First-principles data

| Formula | System | Theory | Result |
|---|---|---|---|
| the gas-phase ligand exchange Ti(CH3)Cl3 + SiH(CH3)3 → TiHCl3 + Si(CH3)4 | - | ωB97X-D3(BJ) | Ti-C distance (reacting bond in the first reactant) 2.01 Å; Ti-C Mayer bond order (reacting bond in the first reactant) 1.20; Hirshfeld charge on the Ti in the first reactant 0.45 e; Si-H distance (reacting bond in the second reactant) 1.49 Å; Si-H Mayer bond order (reacting bond in the second reactant) 0.94; Hirshfeld charge on the Si in the second reactant 0.36 e |
| gaseous Ti(vinyl)(NMe2)3⁻ | doublet, anion of: tris(dimethylamido)(vinyl)titanium | ωB97X-D3(BJ) | Ti-C distance (center to ligand) 2.169 Å; shortest Ti-N distance (center to ligand) 1.971 Å; longest Ti-N distance (center to ligand) 1.987 Å; smallest C-Ti-N angle 107 degrees; largest C-Ti-N angle 110 degrees; smallest N-Ti-N angle 109 degrees |